{"formula": "bare (110) face of molybdenum", "case": "triethylaluminium adsorbed on a full inhibitor layer of (dimethylamino)trimethylsilane (bound by SiMe3(NMe2) → SiC5H14N* + ½ H2; 2.0 per nm²), cell footprint 1.54 nm²", "xc": "r²SCAN+rVV10", "remark": "the inhibitors move aside, over an unknown barrier", "shortest distance from the molecule's Al to the surface's Mo [Å]": 2.72, "height of the precursor's Al above the undisturbed layer's top heavy atom [Å]": -2.5, "net Bader charge of the adsorbed molecule [e]": -0.40}